Q: What does hybrid DFT (HSE06) give for PdAl2 in Fm-3m (remark: doubtful: it includes the strain energy of another functional's geometry)?
A: The ΔHf is -0.72 eV/atom.

Q: What does r²SCAN-L give for Co4HfV3 in Im-3m?
A: The ΔHf is -0.18 eV/atom.

Q: What does optB86b-vdW give for WCr2 in Fd-3m?
A: The ΔHf is 0.07 eV/atom.

Q: What does DFT (LDA) give for Ga2CS in I-42d?
A: The ΔHf is -0.27 eV/atom.